First-principles data

Task: estimate the r²SCAN+rVV10 result for a Ti₃NiZn₂(202̄1) slab [#164].
Answer: work function 3.83 eV

Task: estimate the DFT-r2SCAN result for a Co₂GaSn(110) slab [#225].
Answer: work function 4.51 eV

Task: estimate the DFT-r2SCAN result for a Ta₂Ir₃B₅(001) slab [#12].
Answer: work function 5.43 eV

Task: estimate the r²SCAN+rVV10 result for a cubic TiAl₃(111) slab.
Answer: work function 4.47 eV

Q: What does DFT-r2SCAN give for a HfVGe(112) slab [#139]?
A: The work function is 4.35 eV.

Task: estimate the DFT-r2SCAN result for the (20-1) surface of Rh3Te4 [C2/m].
Answer: work function 4.71 eV

Q: What does DFT-r2SCAN give for a K₆PdSn₂(011̄2) slab [#166]?
A: The work function is 1.92 eV.

Task: estimate the DFT-r2SCAN result for a ScPd₆Sn(201) slab [#123].
Answer: work function 4.53 eV

Task: estimate the DFT-r2SCAN result for the (110) surface of Y2MgCu2 [P4/mbm].
Answer: work function 3.46 eV

Q: What does DFT-r2SCAN give for the (40-3) surface of Pd8Au2Hg [C2/m]?
A: The work function is 5.12 eV.

Q: What does DFT-r2SCAN give for a ScGeSi(130) slab [#63]?
A: The work function is 4.14 eV.

Q: What does DFT-r2SCAN give for a TaBe₃(101̄1) slab [#166]?
A: The work function is 4.85 eV.

Task: estimate the DFT (LDA) result for a Ta₂W₅(101̄7) slab [#166].
Answer: work function 4.98 eV

Task: estimate the DFT-r2SCAN result for a Th₂Zn₂In(010) slab [#65].
Answer: work function 4.07 eV

Task: estimate the r²SCAN+rVV10 result for the (11-21) surface of SrPd3In2 [P6/mmm].
Answer: work function 4.12 eV

Q: What does DFT-r2SCAN give for a Pd₄Te(100) slab [#43]?
A: The work function is 4.76 eV.